LaPt5 on SiGe(001) was studied in r2SCAN meta-GGA, where its interfacial energy equals -0.67 J/m^2. Within r²SCAN+rVV10, Fd-3m LaMg2(110) on Pm-3m MgPd(110) is found to have an interfacial work of separation of 2.12 J/m^2, a minimum interfacial distance of 2.75 angstrom and a ΔΦ (film relative to the substrate) of -1.03 eV. Within r2SCAN meta-GGA, B0.8Nb0.2O1.7 on top of Si (remark: a learned potential made the glass; this method failed its lab check) is found to have a density of the dielectric of 2.167 g/cm^3 and an insulator ε∞ of 2.391. P21/m Nb2Se3(10-1) on Pnma Bi2S3(100) was studied in r²SCAN+rVV10 with HSE06 band edges (remark: this method failed a lab check: a barrier's change between two metals on one substrate), where its p-type barrier height equals 1.50 eV. Within r²SCAN+rVV10, Pm-3m RuAl(100)/R-3m Ti8C5(01-12) is found to have an interfacial work of separation of 6.48 J/m^2, a minimum interfacial distance of 1.98 angstrom and a ΔΦ (film relative to the substrate) of 0.89 eV. the β-Al1.5In0.25Ga0.25O3–β-Al0.75In0.25GaO3 heterointerface grown on β-Ga2O3(010) was studied in a dielectric-dependent hybrid + SOC, where its band offset CBM(second layer) − CBM(first layer) equals -0.465 eV, its calculated bandgap of the first layer equals 6.176 eV and its calculated bandgap of the second layer equals 5.541 eV. the Si-on-Al or Si-on-Ga substitutional defect at the interface of Al0.25Ga0.75N on (0001) GaN (2.85×10¹⁴ atoms/cm²) was studied in HSE06 hybrid DFT, where its bulk-to-interface segregation energy ΔE_seg (GaN bulk reference) equals 0.04 eV, its bulk-to-interface segregation energy ΔE_seg (Al0.25Ga0.75N bulk reference) equals 0.01 eV and its energy change on moving the impurity from the interior of GaN to the interior of Al0.25Ga0.75N equals 0.03 eV. I-42d AgAlTe2(110) on I-42d AgGaTe2(110) was studied in r²SCAN+rVV10 with dielectric-dependent hybrid r²SCAN band edges (remark: not checked against measurements), where its band offset VBM(film) − VBM(substrate) equals -0.35 eV and its band offset CBM(film) − CBM(substrate) equals 0.78 eV. the HfGeO4(001)/Os(0001) interface was studied in r²SCAN+rVV10 (remark: this method failed a lab check: a work of adhesion's change between two substrates), where its interfacial work of separation equals 2.07 J/m^2, its effective work of adhesion min(W_sep, 2γ_metal) equals 2.07 J/m^2 and its Young's contact angle equals 116 degrees. P-4m2 HgCdTe2(100) [zincblende (110)] on I4/m Ba2CaWO6(112) was studied in r²SCAN+rVV10, where its interfacial work of separation equals 0.70 J/m^2, its minimum interfacial distance equals 2.16 angstrom and its interfacial dipole equals 0.84 eV. Sb on InGaP2(001) was studied in r²SCAN with HSE06 band edges (remark: this method failed a lab check: a barrier's change between two contacts on one III–V crystal; this method failed a lab check: a barrier's change between two nitrides or other such compounds on Si or Ge), where its n-type barrier height equals 0.87 eV and its p-type barrier height equals 0.86 eV. the BaZr0.25Sn0.75O3–BiScO3 heterointerface grown on PrScO3(001) was studied in a dielectric-dependent hybrid + SOC, where its band offset VBM(first layer) − VBM(second layer) equals -1.366 eV, its calculated bandgap of the first layer equals 5.070 eV and its calculated bandgap of the second layer equals 3.480 eV.